Simulation summary

1. SrLaPd (Cmcm): r2SCAN+rVV10 (remark: metallic, and in good metals electrons carry most of the heat) bulk over shear modulus 2.61, longitudinal sound speed 2.92 km/s, transverse sound speed 1.47 km/s, mean sound speed 1.65 km/s, Debye temperature 151 K, minimum lattice thermal conductivity 0.31 W/(m K)
2. ScPdZnGa (F-43m): r²SCAN mean Bader charge (Sc) 1.46 e, mean Bader charge (Pd) -1.00 e, mean Bader charge (Zn) -0.14 e, mean Bader charge (Ga) -0.32 e